Calculated properties

α-cristobalite SiO2(101) slab bearing 4.9 single silanols (≡Si-OH) per square nanometer of surface, band of the O-H stretch of hydrogen-bonded OH bonded to Si (one mode per cell) at the reacting site before the step Hf-O-H* + Zr(NMe2)4 → Hf-O-Zr(NMe2)3* + HNMe2 (earlier: HfCl4 binds at O-H and loses Cl as HCl, then H2O replaces the grafted group's Cl with OH, releasing HCl (three times)), 1.6 nm² per periodic cell / r2SCAN+rVV10 / mean length of the stretching bonds: 0.982 Å / Cartesian force constant between the bond's two atoms (along the bond): 39.9 eV/Å² / hydrogen-bond length from H to O: 1.77 Å